Simulation summary

PBEsol predicts that Yb4As2O in I4/mmm, #139 has a strong-absorption onset (α = 10 μm⁻¹) of 1.865 eV, an optical reflectance for 589 nm light of 34.63 %, a refractive index n (λ = 589 nm) of 3.648, an extinction coefficient at 589 nm of 0.847, a refractive index n (λ = 193 nm) of 1.485 and an extinction coefficient at 193 nm of 1.847.
HSE06 gives Li3MoO3H3 in R3, #146 a theoretical Eg^dir of 4.285 eV.
HSE06 predicts that InGaNSb in P3m1, #156 has a mean density of states in a window of roughly ±0.2 eV centred on EF of 0.216 states/eV per atom.
HSE06 predicts that MgSbAlTe4 in I-4 has a theoretical Eg^dir of 1.134 eV and a hole eff. mass (directional harmonic avg.) of 0.382 mₑ.
LDA gives CrVZrN3 in P3m1, #156 (biaxial ε∥ = -0.75%, (0001) plane) a total energy per atom referenced to zero strain of 1.570 meV/atom and an average in-plane stress (σxx + σyy)/2 (tensile > 0) of -3.812 GPa.
r2SCAN+rVV10 gives Ge2Si3C7 in Amm2, #38 (at a pressure of 3 GPa) a relative volume variation of -6.745 %.
SevenNet-l3i5+D3(BJ) (machine-learned potential) predicts that C4H16Cl4FeN2 in P21/c, #14 (at a pressure of 1.5 GPa) (remark: without LO-TO splitting) has a highest Γ-point phonon frequency of 3206 cm⁻¹.
HSE06 predicts that Na2H2Te in C2/c, #15 has a ΔEf of -0.61 eV atom⁻¹.
r2SCAN+SOC gives MgHf2Pt4Zn in R-3m, #166 a cell volume per atom of 16.6 A^3/atom.
v2-sregTM gives rutile-type iridium oxide (+6.75% shear deformation between [110] and [001]) a mean density of states in a window of roughly ±0.2 eV centred on EF of 0.496 states/eV per atom.
r2SCAN+D3(BJ) gives Hf5S4Se6 in C2/m a ΔEf of -1.69 eV atom⁻¹.
M06-SX predicts that HfNb2MoC4 in C2/m, #12 has a theoretical Eg of 0.00 eV.
MGGAC gives Ir7Pd2 in P-62m a theoretical Eg of 0.00 eV.
WC gives Co4NiAl3 in P4mm, #99 a mean density of states in a window of roughly ±0.2 eV centred on EF of 0.583 states/eV per atom, a spin polarization near the Fermi level of -24.33 % and a largest local spin magnetic moment μ_spin of 1.752 μB.
rVV10 gives ordered ZrS0.2Se1.8 in P3m1, #156 (remark: without LO-TO splitting) a highest Γ-point phonon frequency of 296 cm⁻¹.
rVV10 predicts that InScBrI3 in P1 (remark: doubtful: it relaxed to a cell whose proportions differ from the given one's by over 8%) has a ΔEf of -1.32 eV atom⁻¹.